KAl2NbO6 (C2/m) was studied in r2SCAN+D3(BJ), where its mean electron effective mass equals 1.90 electron masses.
CsLi2ScBr6 (R-3) was studied in r2SCAN+D3(BJ) (remark: doubtful), where its mean electron effective mass equals 3.35 electron masses.
PbMg4Te3Se2 (C2/m, monoclinic) was studied in SOGGA (remark: doubtful), where its mean electron effective mass equals 0.37 electron masses.
PdPbF6 (R-3m, rhombohedral) was studied in MS0, where its mean electron effective mass equals 0.69 electron masses.
Within TASK, CdBe2Zn2Se5 (R3m, rhombohedral) is found to have a mean electron effective mass of 0.20 electron masses.
Within MS1, NaAg3SiSe4 (P-43m, cubic) (remark: doubtful) is found to have a mean electron effective mass of 0.48 electron masses.
Within HISS, BaAs2P (C2/m, monoclinic) is found to have a mean electron effective mass of 0.42 electron masses.
Within r2SCAN, GaAlB2As3P (Pm, monoclinic) (remark: doubtful) is found to have a mean electron effective mass of 0.34 electron masses.
KNaLiSb (R3m, rhombohedral) was studied in LDA (remark: doubtful: the gap is so narrow that the bands may be inverted), where its mean electron effective mass equals 0.10 electron masses.
Within TASK, Mg8Te7O (P3m1, trigonal) is found to have a mean electron effective mass of 0.32 electron masses.
Within LDA, Zr3Pt3Ge2C (I-4m2, tetragonal) is found to have a mean electron effective mass of 0.20 electron masses.
LaBiAl2O6 (I4mm, tetragonal) was studied in OFR2, where its mean electron effective mass equals 0.33 electron masses.
Within PBEsol, AlInSSe2 (Cc, monoclinic) is found to have a mean electron effective mass of 0.19 electron masses.
Mg2Zn2STe3 (Cm) was studied in r2SCAN+D3(BJ)-ATM, where its mean electron effective mass equals 0.21 electron masses.
Within TM, Rb2PdF2Cl2 (Pmm2, orthorhombic) is found to have a mean electron effective mass of 1.42 electron masses.
Ca2SeF2 (I4/mmm, tetragonal) was studied in r2SCAN (remark: doubtful), where its mean electron effective mass equals 0.59 electron masses.
LaCoPoO6 (P312, trigonal) was studied in r2SCAN, where its mean electron effective mass equals 1.13 electron masses.
TlNbO4 (Pnc2, orthorhombic) was studied in r2SCAN (remark: doubtful: two programs disagree under PBEsol), where its mean electron effective mass equals 0.91 electron masses.
Within HSE12s, InB3N3P (R3m, rhombohedral) is found to have a mean electron effective mass of 0.47 electron masses.
LuTaN2O (Ima2) was studied in WC, where its mean electron effective mass equals 0.49 electron masses.
Within WC, HgAsOSe (C2) is found to have a mean electron effective mass of 0.50 electron masses.
Be2SiCN4 (I2_12_12_1, orthorhombic) was studied in PBEsol (remark: doubtful), where its mean electron effective mass equals 1.81 electron masses.
Ba4BiTeSBr (I-4m2, tetragonal) was studied in PBEsol, where its mean electron effective mass equals 0.33 electron masses.
Li3Cl2At (Imm2, orthorhombic) was studied in PBEsol, where its mean electron effective mass equals 0.38 electron masses.
Cs2MgICl3 (Immm, orthorhombic) was studied in HSE06, where its mean electron effective mass equals 0.39 electron masses.
Within r2SCAN, BaYTe2F (P4/mmm, tetragonal) is found to have a mean electron effective mass of 0.28 electron masses.
ordered Zr0.5Ti1.5N2O (Amm2, orthorhombic) was studied in AM05 (remark: doubtful), where its mean electron effective mass equals 0.28 electron masses.
Within optB86b-vdW, LiNaAlGaS4 (I-4) is found to have a mean electron effective mass of 0.37 electron masses.
half-Heusler HfRhAs was studied in LDA, where its mean electron effective mass equals 0.21 electron masses.
CaMgSe2 (C2/m, monoclinic) was studied in r2SCAN+D3(BJ), where its mean electron effective mass equals 0.26 electron masses.
Within r2SCAN, LiBa2AgP2 (P-6m2) is found to have a mean electron effective mass of 0.48 electron masses.
Cs2CaI4 (I4/mmm, tetragonal) was studied in TASK, where its mean electron effective mass equals 0.69 electron masses.